First-principles data

[r2SCAN] tetragonal Mn2CoGa(110) (space group P42/mnm): surface energy = 1.95 J/m²
[r2SCAN] cubic YBe4Al(311) (space group F-43m): surface energy = 0.93 J/m²
[r2SCAN] cubic Fe13Sn3(210) (space group Pm-3m): surface energy = 1.78 J/m²
[r2SCAN+U] AgFeF5 (space group C2/c), (001) surface (remark: may be polar): surface energy = 0.53 J/m²